Formula; Case; Functional; Remark; Core-level Ga 2p binding-energy shift (relative to its element's mean in the defect-free film) [eV]
amorphous InGaZnO4 of low density (4.75 g/cm³); "Ga atom (neighbours O at 1.82, 1.84, 1.87 and 1.88 Å; nearest metal Zn at 2.81 Å), defect-free, quenched sample 4"; HSE06 ΔSCF on r2SCAN geometries; "not checked against measurements; a learned potential made the glass"; -0.09